Task: estimate the HSE06 result for an O vacancy close to the o-HfO2(100)/a-Al2O3 heterointerface (0.1 Å into orthorhombic HfO2 from interface 2, site bonded to 1 Al + 2 Hf) (remark: one site in one model; a metastable level; includes a wider rearrangement of the stack; this method missed its lab check; includes rebonding).
Answer: vertical level above valence band of orthorhombic HfO2 (charge -1 to -2) 6.07 eV, relaxation energy after the vertical transition (charge -1 to -2) 0.73 eV, vertical level above valence band of orthorhombic HfO2 (charge -2 to -1) 4.34 eV, relaxation energy after the vertical transition (charge -2 to -1) 1.01 eV and mass-weighted displacement ΔQ between the charge states (-1/-2) 12.1 amu^½ Å